Simulation summary

Bi2TeO6 (space group Cmce), Ti on Te's site
functional: the study of a defect (r2SCAN, against HSE06's band edges)
defect formation energy E_f (E_F at midgap, most favorable chemical potentials): 1.61 eV

monoclinic perovskite BiScO3, H at an interstitial site (H(i))
functional: the study of a defect (r2SCAN, against HSE06's band edges)
defect formation energy E_f (E_F at midgap, most favorable chemical potentials): 0.41 eV

orthorhombic BaCu2Se2 (space group Pnma), missing Cu atom (VCu)
functional: the study of a defect (r2SCAN, against HSE06's band edges)
defect formation energy E_f (E_F at midgap, most favorable chemical potentials): -0.44 eV

trigonal ordered ZnTe0.8Se0.2 (space group P3m1), Bi atom occupying a Te lattice site (BiTe)
functional: the study of a defect (r2SCAN+rVV10, against HSE06's band edges)
defect formation energy E_f (E_F at midgap, most favorable chemical potentials): 1.14 eV

hexagonal CuSCN (space group P63mc), Sn atom occupying a S lattice site (SnS)
functional: the study of a defect (r2SCAN, against HSE06's band edges)
defect formation energy E_f (E_F at midgap, most favorable chemical potentials): 3.45 eV

Si-I, B substitutional (BSi)
functional: the study of a defect (r2SCAN, against HSE06's band edges)
defect formation energy E_f (E_F at midgap, most favorable chemical potentials): 0.80 eV

monoclinic Y2MoO6, missing Mo atom (VMo)
functional: the study of a defect (r2SCAN, against HSE06's band edges)
defect formation energy E_f (E_F at midgap, most favorable chemical potentials): 6.37 eV

orthorhombic TeSeO4 (space group Ima2), Al atom occupying a Te lattice site (AlTe)
functional: the study of a defect (r2SCAN, against HSE06's band edges)
defect formation energy E_f (E_F at midgap, most favorable chemical potentials): 0.62 eV
mid-gap defect formation energy minimised over sites and allowed chemical potentials: 0.62 eV